Calculated properties

PBEsol on HSE06 geometries gives Ta on Hf's site next to interstitial H in monoclinic HfO2 in P21/c (charge -1, spin 1/2, about C1 symmetry, nucleus: O with 2 Hf at 2.01 to 2.09 Å, 1 Ta at 2.09 Å and 1 H at 2.14 Å, 2.09 Å from the atom with the most spin) a ¹⁷O Fermi contact term of 1.87 MHz, an anisotropic part b of the ¹⁷O hyperfine interaction (A∥ = a_iso + 2b) of -3.43 MHz, a ¹⁷O quadrupole coupling constant of -1.88 MHz and an integrated spin magnetization in the atom's Voronoi volume of 0.038 electrons. DD-PBE0 on HSE06 geometries predicts that the (Mg_Al–Hf_Al) defect complex in α-Al2O3 in R-3c (charge +1, spin 1/2, about C1 symmetry, nucleus: O with 3 Al at 1.86 to 1.95 Å and 1 Mg at 2.10 Å, 2.71 Å from the atom with the most spin) has a ¹⁷O Fermi contact term of -3.23 MHz, an anisotropic part b of the ¹⁷O hyperfine interaction (A∥ = a_iso + 2b) of -3.70 MHz, a ¹⁷O quadrupole coupling constant of 2.95 MHz and an integrated spin magnetization in the atom's Voronoi volume of 0.019 electrons. hybrid DFT (HSE06) predicts that the (Y_Zr–Sc_Zr) defect complex in m-ZrO2 (charge -1, spin 1/2, about C1 symmetry, nucleus: O with 2 Zr at 2.00 to 2.12 Å and 1 Y at 2.17 Å, 2.9 Å from the atom with the most spin) (remark: this charge is never the stable one) has a ¹⁷O Fermi contact term of -5.31 MHz, an anisotropic part b of the ¹⁷O hyperfine interaction (A∥ = a_iso + 2b) of -4.37 MHz, a ¹⁷O quadrupole coupling constant of -0.88 MHz, a quadrupole asymmetry parameter of 0.34, an integrated spin magnetization in the atom's Voronoi volume of 0.023 electrons and a s-projected spin magnetization within the atom's PAW sphere of 0.001 electrons.